Simulation summary

Task: estimate the r²SCAN result for the (44-81) twin boundary in WC-type TaN (remark: not checked against measurements; a lower structure may exist).
Answer: work of separation to the crystal's plain, relaxed faces 4.12 J/m²